First-principles data

1. Rn in Im3̄m, no. 229, at 6 GPa: rVV10 calculated minimum direct energy gap 4.365 eV
2. selenium (Se) in C2/c, no. 15, +1% biaxial strain in the (001) plane: r2SCAN+D3(BJ) hole eff. mass (directional harmonic avg.) 1.652 mₑ, E(ε) − E(0) 0.432 meV atom⁻¹, average in-plane stress (tensile positive) 0.271 GPa; vs experiment: unstrained Se (trigonal, P3121): hole mass 1.4 m_e (density-of-states)
3. W₃Ir in Pm3̄n, no. 223: r²SCAN D(E) averaged from about 0.2 eV below to about 0.2 eV above EF 0.940 states/eV per atom, Voigt–Reuss–Hill shear modulus 147.3 GPa, polycrystalline Young's modulus (Hill) 385.6 GPa, single-crystal elastic constant C11 652.8 GPa, single-crystal elastic constant C12 178.4 GPa, single-crystal elastic constant C44 106.0 GPa
4. PbGe₃ in P4̄m2, no. 115, -1% biaxial strain in the (110) plane: HSE D(E) averaged from about 0.2 eV below to about 0.2 eV above EF 0.035 states/eV per atom